Compound, Symmetry, Functional, Volume [Å³ per atom]
BaMn₂Ge₂, I4/mmm, r²SCAN, 22